DFT results

crystal	case	method	remark	Hf-177 isotropic HFCC [MHz]	¹⁷⁷Hf dipolar HFC A_dip (A∥ = A_iso + 2A_dip) [MHz]
m-hafnium oxide	(Al(Hf)–Cu(i)) defect complex, charge +3, spin 1/2, about C1 symmetry, nucleus: Hf with 7 O at 2.02 to 2.21 Å, 2.18 Å from the atom with the most spin	HSE06	the isotropic part lacks core polarization	-16.5	0.65